Computed values

An Y-on-Hf substitution adjacent to a N-on-O substitution in m-HfO2 (charge +3, spin 1/2, on the O site with 3 Hf at a mean 2.08 Å, about C1 symmetry, nucleus: O with 1 N at 1.34 Å, 2 Hf at 2.20 to 2.49 Å and 1 Y at 2.30 Å, 1.34 Å from the atom with the most spin) was studied in HSE06 hybrid DFT, where its ¹⁷O principal hyperfine coupling constant (smallest in magnitude) equals 10.6 MHz, its intermediate-magnitude principal value of the ¹⁷O hyperfine tensor equals 13.1 MHz, its ¹⁷O HFC principal value A_ii (greatest in magnitude) equals -78.1 MHz and its core correction A_1c to the ¹⁷O Fermi-contact hyperfine coupling equals 22.7 MHz.